| crystal | space group | system | measured | functional | remark | result |
|---|---|---|---|---|---|---|
| Mg1 O8 Zn7 | #156 | Cu_Zn | - | r2SCAN, against HSE06's band edges | - | donor CTL below the CB minimum 1.85 eV; acceptor transition level relative to the valence band maximum 2.67 eV; ionization energy of the deepest defect level, measured from the nearer band edge 0.97 eV |
| CsLaW2O8 | P4/nnc | - | - | HSE06 | - | computed E_gap 6.13 eV |
| rhombohedral aluminum carbide | - | - | density = 2.99 g/cm³ (theoretical density) | r2SCAN | - | calculated density 2.99 g/cm³; formation energy ΔE_cp relative to the most competing phases -224 meV/atom; cohesive energy (E_coh) 5.54 eV/atom |
| Fe3 Li5 Mn2 O10 | #15 | - | - | r2SCAN+U | - | ΔG(*OH) 0.79 eV |
| NbRu2Pt | P4/mmm | - | - | r2SCAN+rVV10 | - | atomic volume 14.6 Å^3/atom |
| HgGa4Sb4Te | R3m | (11-20) surface | - | band alignment in G0W0 (on r2SCAN's bands) | - | ionisation energy of the most stable surface (G₀W₀) 5.20 eV; electron affinity from one-shot GW 4.76 eV |
| B1 Mg2 Ni6 | #225 | - | - | r2SCAN+rVV10 | - | incompressibility 171 GPa |
| α-dinitrogen tetroxide | - | (100) slab | - | r2SCAN+rVV10 | - | E_surf 0.14 J/m2 |
| Ag3 In1 La3 Mg2 | #38 | - | - | r2SCAN | - | elastic shear modulus 13 GPa; E 36 GPa |
| Be35 C36 Mg1 N72 | #121 | - | - | r2SCAN | - | net spin moment 0.00 μB per atom |
| Ba3WO6 (tribarium tungstate) | #225 | - | - | HSE06 | - | smallest HSE06 direct gap between the first and second conduction bands near the band edge (up to 5 eV) 1.14 eV |
| beta-gallium oxide | - | Ca_Ga | - | r2SCAN, against HSE06's band edges | - | acceptor transition level relative to the valence band maximum 1.24 eV; ionization energy of the deepest defect level, measured from the nearer band edge 1.24 eV |
| Ge3 Ni1 Sr2 | #69 | (010) slab, spin-unpolarized | - | r2SCAN | - | E_vac − E_F 2.01 eV |
| Y3BiTe2 | Immm | - | - | r2SCAN+rVV10 | - | elastic shear modulus 33 GPa; E 84 GPa |
| SrTa2O6 | Pnma | - | - | HSE06 | - | high-frequency dielectric constant 4.18; frequency of the softest optical mode at the Brillouin-zone center 42 cm^-1; maximum phonon frequency ω_max at Γ (with NAC) 926 cm^-1 |
| Ba24 O40 Ru1 V7 | #119 | - | - | r2SCAN+U | - | atomic volume 17.6 Å^3/atom |
| Cr1 O7 Rb1 V2 | #13 | (001) slab | - | r2SCAN+rVV10 | - | ionization energy (IE) calculated with a semilocal XC functional 5.69 eV; depth of the conduction band minimum below the vacuum level in semilocal DFT 4.38 eV |
| Ba1 Rh2 Si2 | #14 | - | - | r2SCAN | - | atomic volume 20.4 Å^3/atom |
| Cu2 Mg1 S1 Se3 Si1 | #8 | (001) slab | - | r2SCAN | may be polar | E_surf 1.02 J/m2 |
| wurtzite-derived cadmium germanium nitride | - | - | - | r2SCAN+rVV10 | no self-trapped carrier was found | energy gain upon hole self-trapping 0.00 eV |
| Mn5 Pd1 S8 | #216 | - | - | r2SCAN | - | largest local moment 3.96 μ_B; μ_0M_s 0.41 T; abs(P(E_F)) 91 %; ferromagnetic stabilization energy relative to the lowest competing magnetic order -25 meV per magnetic atom |
| ZnSnBiSb | R3m | - | - | r2SCAN+rVV10 | - | elastic shear modulus 18 GPa; E 48 GPa |
| PdPS (palladium phosphide sulfide) | #60 | - | - | derived from HSE06, and from the study of doping limits (r2SCAN+rVV10, against HSE06's band edges) | - | energy difference between the n-type and p-type doping limits 2.45 eV |
| Pt5 Sn2 | #123 | - | - | r2SCAN | - | calculated density 16.39 g/cm³; formation energy ΔE_cp relative to the most competing phases 34 meV/atom; cohesive energy (E_coh) 5.38 eV/atom; electronic DOS g(E_F) 0.18 per eV per atom |